Simulation summary

amorphous InGaZnO4 of low density (4.75 g/cm³), In atom (bonded to 5 O; 3.90 Å from the defect) at interstitial H (charge +1; as a hydroxyl; nearest metals Zn at 2.4 Å, In at 2.5 Å, Zn at 2.6 Å, Ga at 3.3 Å and Ga at 3.7 Å) | LAK on r2SCAN geometries (remark: such values missed their lab check, which had only other elements; a learned potential made the glass) | C_Q (e²qQ/h) of ¹¹⁵In: 377 MHz